At the r2SCAN meta-GGA level, the Mg-La-Pd-In compound MgLaPd₄In₂ in R3̄m shows a formation energy of -0.7 eV per atom.

According to HSE06 hybrid DFT, the Fe-Pt-Ni compound Fe₃PtNi₂ in Pmma (remark: doubtful: it includes the strain energy of another functional's geometry) has a formation energy of -0.3 eV per atom.